First-principles data

CuAlAsO (P4/nmm) / r2SCAN meta-GGA / computed band gap 0.0 eV
C8H15F3N4O4 (P21) / HSE06 hybrid DFT / computed band gap 6.6 eV
Sc3O2S2 (C2/m) / r2SCAN meta-GGA / computed band gap 0.0 eV
CaFe2O4-type CaCo2O4 / HSE06 hybrid DFT / computed band gap 3.5 eV
GdB6O9(OH)3 (R3c) / HSE06 hybrid DFT / computed band gap 8.0 eV
Ho3NbO7 (P-1) / HSE06 hybrid DFT (remark: 4f levels left out) / computed band gap 4.4 eV
Ba4TiSn3Si12O36 (P312) / HSE06 hybrid DFT / computed band gap 5.3 eV
Rb2PtF4 (P4/mmm) / HSE06 hybrid DFT / computed band gap 4.0 eV
Sr3Ga2SbO9 (P-3m1) / HSE06 hybrid DFT / computed band gap 0.0 eV
AcScMoO6 (P312) / HSE06 hybrid DFT / computed band gap 3.9 eV
C6H9ClN2O6P2 (P-1) / HSE06 hybrid DFT / computed band gap 3.4 eV
ZnGeF4 (C2/c) / HSE06 hybrid DFT / computed band gap 4.0 eV